Calculated properties

compound  case  functional  remark  result
amorphous InGaZnO_x (In/Ga/Zn molar ratio 1/2/1)  undefected  DFT (r2SCAN)  such values missed their lab check; a learned potential made the glass  ensemble average of the mean ¹⁷O C_Q magnitude over 8 quenched structures 4.13 MHz; average absolute oxygen-17 quadrupole coupling constant C_Q (smallest of 8 quenched samples) 3.94 MHz; ¹⁷O ⟨abs(C_Q)⟩ (max over 8 quenched cells) 4.35 MHz; sample-to-sample 1σ of the mean ¹⁷O quadrupolar coupling strength C_Q, 8 quenched samples 0.16 MHz; mean magnitude of the ⁶⁷Zn nuclear quadrupole coupling constant C_Q, averaged over 8 quenched samples 22.7 MHz; lowest average absolute ⁶⁷Zn quadrupole coupling constant C_Q of 8 quenched models 17.9 MHz
amorphous InGaZnO_x (In/Ga/Zn molar ratio 3/1/1)  undefected  r2SCAN with semicore states  such values missed their lab check; a learned potential made the glass  ensemble average of the mean ¹⁷O C_Q magnitude over 8 quenched structures 3.34 MHz; average absolute oxygen-17 quadrupole coupling constant C_Q (smallest of 8 quenched samples) 3.06 MHz; ¹⁷O ⟨abs(C_Q)⟩ (max over 8 quenched cells) 3.56 MHz; sample-to-sample 1σ of the mean ¹⁷O quadrupolar coupling strength C_Q, 8 quenched samples 0.16 MHz; mean magnitude of the ⁶⁷Zn nuclear quadrupole coupling constant C_Q, averaged over 8 quenched samples 23.0 MHz; lowest average absolute ⁶⁷Zn quadrupole coupling constant C_Q of 8 quenched models 19.9 MHz
amorphous Ga-Zn mixed oxide with a molar Ga-to-Zn ratio of 2:1  96 O atoms, quenched, defect-free, sample ID 6  r2SCAN with semicore states  such values missed their lab check; a learned potential made the glass  mean absolute ¹⁷O quadrupolar coupling constant C_Q over all sites 4.82 MHz; mean absolute ¹⁷O C_Q of the 80 OM3 sites (M = metal) 5.18 MHz; mean absolute ¹⁷O C_Q of the 14 OM4 sites (M = metal) 2.80 MHz